formula, space group, system, theory, remark, result, experiment
hafnium digermanide, P3_212, "Sc_Hf defect, 1/9 substitution", DFT-HSE06, -, substitution energy 0.17 eV, -
Cu2ZnGeS2Te2, C2, -, DFT-HSE06, -, calculated widest gap near the Fermi level 1.049 eV; calculated gap between filled and empty levels 1.049 eV, -
LaNi9In2(100) surface, P4/mbm, thickness t = 4.1 Å, DFT-PBEsol, -, density of states within about 0.2 eV of the Fermi level 1.192 states/eV per atom; spin polarisation near the Fermi level -43.46 %; largest spin moment on one atom 0.439 μB, -
Al2NP, P-4m2, -, WC, -, density of states within about 0.4 eV of the Fermi level 0.152 states/eV per atom, -
GeBi2Te4, R-3m, "Pd_Ge defect, 1/4 substitution", MVS, -, calculated widest gap near the Fermi level 0.763 eV; calculated gap between filled and empty levels 0.207 eV, undoped GeBi2Te4 (R-3m): band gap 0.23 eV
CsRbLa2O4(11-20) surface, P-6m2, thickness t = 3.7 Å, DFT-HSE06, -, calculated smallest direct gap 2.957 eV, -
potassium manganese chloride, I4/mcm, "Br_Cl defect (2-fold site), 1/24 substitution", DFT-PBEsol, -, net spin moment of the cell 0.000 μB; largest spin moment on one atom 4.307 μB, -
Nb5Cr4Fe(101) surface, P4/mmm, thickness t = 6.0 Å, DFT-HSE06, -, density of states within about 0.2 eV of the Fermi level 0.572 states/eV per atom; spin polarisation near the Fermi level -12.11 %; largest spin moment on one atom 3.853 μB, -
Ag7Sn, Fm-3m, "neutral v_Ag defect (next to 10 Ag and 2 Sn), periodic cell with 32 atoms", DFT-HSE06, -, density of states within about 0.4 eV of the Fermi level 0.250 states/eV per atom, -
BaHfP2, C2/m, -, DFT-PBEsol, -, density of states within about 0.4 eV of the Fermi level 0.222 states/eV per atom; shear modulus (Hill average) 45.70 GPa; Young's modulus (Hill average) 114.7 GPa; Poisson's ratio (Hill average) 0.255; longitudinal speed of sound in a polycrystal 4.564 km/s; transverse speed of sound in a polycrystal 2.618 km/s, -
La3AuS6(110) surface, P-1, thickness t = 3.6 Å, DFT-PBEsol, -, surface energy 0.55 J/m2, -
Ru5Pt7, Cm, "neutral C_i defect, Pt-rich limit, 36-atom supercell", OFR2, doubtful: it includes the strain energy of another functional's geometry, formation energy 1.51 eV, -
Hf3Ge2, P4/mbm, "Na_Hf defect (4-fold site), 1/18 substitution", BLYP, -, density of states within about 0.4 eV of the Fermi level 0.606 states/eV per atom, -
V3GaO8, P1, -, HISS, doubtful, calculated widest gap near the Fermi level 1.743 eV, -
CaMn2NAs, Cmcm, "neutral Mn_As defect, periodic cell with 30 atoms", DFT (LDA), "doubtful: the moment doesn't fit the electron count, so bands are partly filled on this k-mesh", net spin moment of the cell 5.428 μB; largest spin moment on one atom 3.556 μB, -
KOsOCl₄, -, "Rb at the K position in a sheet, substituted fraction x = 1/4", DFT-r2SCAN, -, lattice constant a 3.693 Å; lattice constant b 7.378 Å; height between the outermost atoms 3.347 Å; mean distance from the doped site to its 8 nearest neighbours 3.246 Å; change in area per atom 1.375 %, -
4Hb-tantalum diselenide, P6_3/mmc, "Ge_Se defect (site 1 of 2), 1/24 substitution", HSE12s, -, density of states within about 0.4 eV of the Fermi level 0.449 states/eV per atom, -
Ir2Pt, I4/mmm, "(100) surface, 5.5 Å film", MS-B86bl, doubtful: it includes the strain energy of another functional's geometry, surface energy 2.82 J/m2, -
AgCu4(001) surface, C2/m, thickness t = 8.2 Å, MS1, doubtful: it includes the strain energy of another functional's geometry, surface energy 1.66 J/m2, -
TaNb2Ag6, R-3m, -, PET-OMat-S (machine-learned potential), -, transverse speed of sound in a polycrystal 2.157 km/s; elastic Debye temperature 277.4 K, -
NaPb2O6I, P2_1/c, "Cl_O defect (site 1 of 3), 1/24 substitution", DFT-PBEsol, -, calculated gap between filled and empty levels 0.375 eV, -
GeSiO4, Pc, -, DFT-PBEsol, -, calculated band gap 4.33 eV, -
TiCrC, P-62m, "Ge substituting for C (9-fold site), 1 in 9", PBEsol+DMFT, -, largest lasting moment of a d shell in the paramagnet 0.594 μB; largest instantaneous moment of a d shell 1.999 μB, -
Ba2Au4Ga3Sn, P-4m2, -, r²SCAN+SOC, -, density of states within about 0.4 eV of the Fermi level 0.447 states/eV per atom, -